Simulation summary

compound  symmetry  system  method  remark  result
Y2O3 in its bulk form  Ia-3  etch reaction 1/2 Y2O3(s) + 3 HCl(g) + 2 NH3(g) → YCl3(NH3)2(g) + 1.5 H2O(g)  RPBE//r2SCAN+rVV10  only r2SCAN+rVV10 has a lab check's verdict  overall reaction energy per atom removed -1.94 eV
bare Ir(111)  -  Si atom (bonded to 4 Br, and to Ir of the surface) of intact adsorbed SiBr4, coverage 0.98 per nm²  PBEsol ΔSCF on r2SCAN+rVV10 geometries  its lab check passed, but had no case like this; at best metastable, as a reacted form is lower  core-level Si 2p3/2 binding energy (from the Fermi level, calibrated to one measured line) 101.12 eV
amorphous HfF4  -  ligand transfer F* + BBr3 → Br* + BFBr2, which hands Br to a top Hf atom (originally bonded to 6 F), 1.39 nm² cell  HSE06-D3(BJ)//r2SCAN+rVV10  r2SCAN+rVV10 missed its lab check on barriers; a more strongly bound state lies off this path; one site of one small amorphous model  overall barrier (largest rise from any state to a later one, desorption included) 0.22 eV
ZrB2  P6/mmm  Rh migration by the interstitial mechanism  r²SCAN  -  magnetic moment of Rh (in the lowest state) 0 μB; relaxation volume (in the lowest state) 27.6 Å³; shortest Rh-B distance (in the lowest state) 2.04 Å; shortest Rh-Zr distance (in the lowest state) 2.65 Å